- amorphous InGaZnO₄ generated with a cooling rate of 3 K/ps, In atom (bonded to 5 O; 3.98 Å from the defect) at an O vacancy holding one H (charge -1; as H on metal; the missing O was bonded to 2 In, 1 Ga and 1 Zn; nearest metals In at 1.3 Å, In at 2.1 Å, Ga at 2.3 Å, Zn at 2.7 Å and Ga at 3.4 Å): LAK on r²SCAN geometries (remark: such values missed their lab check, which had only other elements; a learned potential made the glass; metals trap two of the electrons, and in HSE06 such forms are almost never as stable as charge +1) quadrupole coupling C_Q of ¹¹⁵In 358 MHz
- aminated monoclinic HfO₂(001) with 3.8 × 10¹⁴ cm⁻² bridging NH₂ and 3.8 × 10¹⁴ cm⁻² bridging OH, reaction O-H* + SiMe3(NMe2) → O-SiMe3* + HNMe2 (SiMe3(NMe2) = (dimethylamino)trimethylsilane), 1.06 nm² periodic slab model: r²SCAN+rVV10 (remark: the slab has a lower form) length of the new Si-O bond in the product 1.63 Å
- Ir (Fm-3m), self-supporting film (orientation (110), thickness 1.09 nm), slab of 8 atomic layers, ordered Cl adlayer (9.5 atoms/nm²) on the top surface: RPBE on rescaled r²SCAN geometries (remark: not checked against measurements; the adsorbed atoms are so close that they probably repel and overlap) adsorption energy per Cl atom (against ½ Cl2, negative if bound, without zero-point energy) -1.24 eV
- CaF + F channel of gas-phase CaF₂ dissociation: CCSD(T)//ωB97X-D3(BJ) (remark: not checked against measurements) bond dissociation energy at 0 K 6.07 eV